optB86b-vdW run on vdW stack of 4 WS2 monolayers in AbA/BcB/AbA/BaB registry, sites lettered from the bottom, anions in capitals (remark: not checked against measurements) finished: out-of-plane distance between the interfacial atomic planes of layers 1 and 2 from the bottom = 3.066 Å, out-of-plane distance between the interfacial atomic planes of layers 2 and 3 from the bottom = 3.064 Å, out-of-plane distance between the interfacial atomic planes of layers 3 and 4 from the bottom = 3.074 Å